First-principles data

Within PBEsol, for the best-conducting or the mean polarisation, LiMgIr (P63/mmc) (wavelength: 633, thickness: 10) (remark: above a zero of ε1 at 3.01 eV that is too damped to count) is found to have a lowest plasmon energy (best-conducting or mean polarization) of 13.93 eV.